Simulation summary

crystal; theory; adatom–Al bond length (shortest) at the lowest-barrier diffusion transition state [Å]; vertical distance above the clean surface's outermost atom at the saddle of the minimum-barrier hop [Å]; adatom local spin magnetic moment, magnitude, by Hirshfeld analysis at the saddle of the minimum-barrier hop [μB]
isolated Zn adatom on Al(111); r2SCAN+rVV10; 2.55; 1.99; 0.00